Simulation summary

compound  symmetry  system  method  remark  result
rutile GeO₂  P4₂/mnm  N_O–Hᵢ  DFT (r2SCAN)  N_O–H_i(+6) can rearrange into a lower defect; N_O–H_i(+6) may not be converged; N_O–H_i(+4) may not be converged; the host may rearrange around N_O–H_i(+6)  (6+/4+) defect level above the top of the valence band -0.91 eV
Sr₂NF  Fd3̄m  Fᵢ  hybrid DFT (HSE06)  further charges may be stable  (0/−) defect level above the top of the valence band 0.45 eV; (0/−) defect level below the bottom of the conduction band 2.00 eV
AgInS₂  R3̄m  v_S  hybrid DFT (HSE06)  further charges may be stable  (2+/+) defect level above the top of the valence band 0.87 eV; (2+/+) defect level below the bottom of the conduction band 0.04 eV; (+/0) defect level above the top of the valence band 0.90 eV; (+/0) defect level below the bottom of the conduction band 0.01 eV
CdAlAsSe  R3m  As_Se  hybrid DFT (HSE06)  further charges may be stable  (0/−) defect level above the top of the valence band 0.59 eV; (0/−) defect level below the bottom of the conduction band 1.42 eV